Ni1 Pd3 (C2/c, monoclinic) | EAM (force field) | lowest optical phonon at the zone centre (negative if imaginary) 83.29 cm⁻¹
Ge3 Pb1 Si2 (P3m1, trigonal) | PET-OMat-S (machine-learned potential) | lowest optical phonon at the zone centre (negative if imaginary) 36.40 cm⁻¹